DFT results

clean InAs(110), neutral Sn atom on In's site, 1.57 nm² cell; HSE06-D3(BJ)//r²SCAN+rVV10 (remark: r2SCAN+rVV10 missed its lab check; may include the trapping of the dopant's carrier); segregation energy from the 6th layer to the outermost layer, negative when segregation is favoured -0.72 eV; segregation energy, 6th atomic layer → 2nd atomic layer (negative = favourable) -0.16 eV; 6th-to-3rd-layer segregation energy, negative when segregation is favoured -0.07 eV; E(layer 4) − E(layer 6) -0.01 eV
bare InAs(110), neutral Bi atom on As's site, 1.57 nm² cell; r²SCAN+rVV10 (remark: this method missed its lab check); segregation energy from the 6th layer to the outermost layer, negative when segregation is favoured -0.69 eV; segregation energy, 6th atomic layer → 2nd atomic layer (negative = favourable) -0.10 eV; 6th-to-3rd-layer segregation energy, negative when segregation is favoured -0.12 eV; E(layer 4) − E(layer 6) -0.02 eV
bare GaSb(110), neutral Mg atom on Ga's site, 1.58 nm² cell; r²SCAN+rVV10 (remark: this method missed its lab check); segregation energy from the 6th layer to the outermost layer, negative when segregation is favoured -0.17 eV; segregation energy, 6th atomic layer → 2nd atomic layer (negative = favourable) -0.22 eV; 6th-to-3rd-layer segregation energy, negative when segregation is favoured -0.01 eV; E(layer 4) − E(layer 6) -0.02 eV
clean InSb(110), neutral Bi atom on Sb's site, 1.80 nm² cell; r²SCAN+rVV10 (remark: this method missed its lab check); segregation energy from the 6th layer to the outermost layer, negative when segregation is favoured -0.26 eV; segregation energy, 6th atomic layer → 2nd atomic layer (negative = favourable) -0.02 eV; 6th-to-3rd-layer segregation energy, negative when segregation is favoured -0.03 eV; E(layer 4) − E(layer 6) 0.00 eV